AgHfZn [P-62m], neutral silver monovacancy (V$_\text{Ag}$) (next to 2 Ag, 3 Hf and 6 Zn), periodic cell with 27 atoms / DFT-HSE06 / near-Fermi-level density of states (DOS, window half-width ≈ 0.4 eV): 0.538 states/eV per atom
Fe$_{3}$Ir [P4/mmm], nickel substituting for iridium (Ni$_\text{Ir}$), substitution level 1/8 / r²SCAN+rVV10 / near-Fermi-level density of states (DOS, window half-width ≈ 0.4 eV): 0.475 states/eV per atom / near-E$_{F}$ spin polarization: -38.61 % / net magnetic moment of the simulation cell (spin only): 76.27 Bohr magnetons / maximum atom-resolved spin moment: 3.085 Bohr magnetons
CoFe$_{6}$Pd [R-3m] / DFT-PBEsol / near-Fermi-level density of states (DOS, window half-width ≈ 0.4 eV): 0.835 states/eV per atom / near-E$_{F}$ spin polarization: -34.55 % / maximum atom-resolved spin moment: 2.790 Bohr magnetons
CoNb$_{4}$Ru$_{5}$ [C2/m] / DFT (LDA) / near-Fermi-level density of states (DOS, window half-width ≈ 0.4 eV): 0.700 states/eV per atom
Al$_{4}$C$_{7}$PTi$_{12}$ [P-6m2], distant dopant pair / DFT (LDA) / near-Fermi-level density of states (DOS, window half-width ≈ 0.4 eV): 0.354 states/eV per atom
C$_{4}$Ti$_{5}$V$_{3}$ [Cm], neutral titanium monovacancy (v$_\text{Ti}$) (site 4 of 5), periodic cell with 36 atoms / HSE12s / near-Fermi-level density of states (DOS, window half-width ≈ 0.4 eV): 0.499 states/eV per atom
HfV$_{4}$Zr [F-43m], neutral zirconium monovacancy (v$_\text{Zr}$), periodic cell with 24 atoms / DFT-HSE06 / near-Fermi-level density of states (DOS, window half-width ≈ 0.4 eV): 0.989 states/eV per atom
MoNb$_{3}$Ta [P-1] / BEEF-vdW / near-Fermi-level density of states (DOS, window half-width ≈ 0.4 eV): 1.123 states/eV per atom